First-principles data

Q: What does r2SCAN on HSE06 geometries give for Ge on Al's site next to a vacancy of Al in wurtzite AlN (P63mc) (charge -1, spin 1/2, about Cs symmetry, nucleus: N with 4 Al at 1.88 to 1.93 Å, 2.86 Å from the atom with the most spin, mean of 2 alike) (remark: in a test radical the isotropic part was over 25% off the all-electron value)?
A: The isotropic ¹⁴N hfcc is 4.84 MHz and the ¹⁴N dipolar HFCC A_dip (A∥ = A_iso + 2A_dip) is 2.19 MHz.

Q: What does rev-vdW-DF2//PBE0-D3(BJ) give for the gas-phase reaction CH3CH2N(CH3)CH3 → N(CH3)2 + C2H5?
A: The molar enthalpy of reaction at 298 K is 315.3 kJ/mol.